Computed values

## gas-phase dissociation Ru(allyl)I(CO)3 → RuI(CO)3 + allyl
r²SCAN-D4//ωB97X-D3(BJ) results
remark: not checked against measurements
bond dissociation energy at 0 K: 2.40 eV